Within vdW-DF3-opt1, MnP-type iridium monosilicide in Pnma is found to have an electronic density of states near the Fermi level (within about 0.2 eV) of 0.442 states/eV per atom.

Within DFT-r2SCAN, the (110) surface of Ca2Zn3Ge in Pmc21 (7.6 Å film) is found to have an electronic density of states near the Fermi level (within about 0.2 eV) of 0.568 states/eV per atom.

Within HSE12s, the (11-20) face of NSnTi2 in R3m (7.7 Å thin film) is found to have an electronic density of states near the Fermi level (within about 0.2 eV) of 0.389 states/eV per atom.

Within DFT-HSE06, Sb2SnTi6 in P-62m is found to have an electronic density of states near the Fermi level (within about 0.2 eV) of 0.335 states/eV per atom.

Within DFT-r2SCAN, the (001) surface of CrAl8 in I4/mmm (7.8 Å film) is found to have an electronic density of states near the Fermi level (within about 0.2 eV) of 0.438 states/eV per atom and a largest atomic spin magnetic moment of 3.783 μ_B.

Within EV93, the (10-10) surface of PtAs in P63/mmc (13.4 Å film) is found to have an electronic density of states near the Fermi level (within about 0.2 eV) of 0.489 states/eV per atom.

Within PBEsol+D3(BJ), the (1 1 0) face of AuSn in P4/mmm (19.5 Å thin film) is found to have an electronic density of states near the Fermi level (within about 0.2 eV) of 0.412 states/eV per atom.

Within DFT-PBEsol, the (1 0 0) face of B2NiRh3 in C2/m (5.5 Å thin film) is found to have an electronic density of states near the Fermi level (within about 0.2 eV) of 1.251 states/eV per atom.

Within DFT-r2SCAN, the (11-20) face of CoNi3Ru2 in P3m1 (7.8 Å thin film) is found to have an electronic density of states near the Fermi level (within about 0.2 eV) of 1.076 states/eV per atom, an electron spin polarization in an energy window around EF of -44.80 % and a largest atomic spin magnetic moment of 2.093 μ_B.

Within r²SCAN+D3(BJ)-ATM, the (1 0 0) face of AlGe2Pt7 in I4/mmm (7.9 Å thin film) is found to have an electronic density of states near the Fermi level (within about 0.2 eV) of 0.514 states/eV per atom.

Within r²SCAN+rVV10, the (0 0 1) face of CrMnV3 in Cmcm (8.1 Å thin film) is found to have an electronic density of states near the Fermi level (within about 0.2 eV) of 0.830 states/eV per atom.

The (10-10) face of Ni3Pd in R-3m (3.7 Å thin film) was studied in DFT-PBEsol, where its electronic density of states near the Fermi level (within about 0.2 eV) equals 1.881 states/eV per atom, its electron spin polarization in an energy window around EF equals -74.73 % and its largest atomic spin magnetic moment equals 0.883 μ_B.

Within r²SCAN+D3(BJ), a sheet of NiTeS in P3m1 (4 layers) is found to have an electronic density of states near the Fermi level (within about 0.2 eV) of 0.435 states/eV per atom.

The (10-11) face of AlB2-type tantalum diboride (8.3 Å thin film) was studied in DFT-r2SCAN, where its electronic density of states near the Fermi level (within about 0.2 eV) equals 0.211 states/eV per atom.

Within r²SCAN+SOC, the (1 1 0) face of CuRh4Zr5 in P4/mmm (7.0 Å thin film) is found to have an electronic density of states near the Fermi level (within about 0.2 eV) of 0.661 states/eV per atom.

Within PBEsol+SOC, CrB-type manganese monoboride is found to have an electronic density of states near the Fermi level (within about 0.2 eV) of 0.542 states/eV per atom, a largest atomic spin magnetic moment of 1.830 μ_B and a maximum absolute site-resolved orbital moment m_orb of 0.014 μ_B.